Computed values

the sodium lithium barium bromide NaLiBa₂Br₆ [P2₁/c, monoclinic] was studied in r²SCAN+rVV10, where its Ba 5p electron count per atom (filled states) equals 6.0, its occupied Ba 5p band centre relative to the VBM equals -11.18 eV, its Br 4p electron count per atom (filled states) equals 5.8 and its occupied Br 4p band centre relative to the VBM equals -1.12 eV. Within r²SCAN+U shifted to the HSE06 gap, FeGeF₄ [Pmn2₁, orthorhombic] is found to have a threshold energy for direct absorption of 1 per micrometer of 4.47 eV, a calculated absorption onset energy minus bandgap of 0.29 eV, a threshold energy for direct absorption of 10 per micrometer of 5.48 eV, an α_dir(589 nm) of 0.00 per μm and a photovoltaic efficiency limit of a 0.5 μm film from direct optical transitions of 0.0 %. ZrFe₂SiP [I4mm, tetragonal] was studied in r2SCAN meta-GGA, where its NN Fe–P separation equals 2.17 Å, its NN Fe–Si separation equals 2.23 Å and its NN Zr–Si separation equals 2.91 Å. Within r²SCAN+SOC, the lanthanum lutetium beryllium sulfide La₃LuBeS₇ [P6₃, hexagonal] is found to have a spin-splitting energy ΔE (VB) of 28 meV, a VB spin-splitting coefficient α of 0.34 eV Å and a spin splitting of the conduction band of 0.00 meV. the potassium europium iodide K₆EuI₈ [Fm3̄m, cubic] was studied in r²SCAN+rVV10, where its NN Eu–I separation equals 3.26 Å and its NN K–I separation equals 3.49 Å. Sr₅(BO₃)₃Cl [C222₁, orthorhombic] was studied in r2SCAN meta-GGA, where its second-order elastic constant C11 equals 171 GPa, its second-order elastic constant C12 equals 47.6 GPa, its second-order elastic constant C13 equals 59.1 GPa, its second-order elastic constant C22 equals 110 GPa, its second-order elastic constant C23 equals 55.0 GPa and its second-order elastic constant C33 equals 126 GPa. Within HSE06 hybrid DFT, MnCrTi(PO4)3 [R3c] is found to have a calculated minimum direct band gap of 3.81 eV. Within r2SCAN meta-GGA, BaSrZnIn [F-43m] is found to have a compression modulus of 26 GPa.